Task: estimate the PBEsol result for the (10-10) face of AuCdSn2 (P-3m1, trigonal) (7.8 Å thick).
Answer: mean distance to the closest neighbouring atom 2.782 Å, film thickness measured between the outermost atomic centers 6.144 Å and shortest interatomic distance 2.775 Å

Task: estimate the PBEsol result for the (110) surface of SnS (Pnma) (7.5 Å film).
Answer: mean distance to the closest neighbouring atom 2.602 Å, film thickness measured between the outermost atomic centers 6.428 Å and shortest interatomic distance 2.545 Å